DFT results

According to r²SCAN, PbRuPAs (P3m1) has an atomic volume of 24 Å^3/atom.
According to PET-OMat-S (machine-learned potential), cubic K2AgSbCl6 (at a pressure of 2 GPa) has a lowest optical phonon frequency at Γ (imaginary shown as negative) of -70.61 1/cm.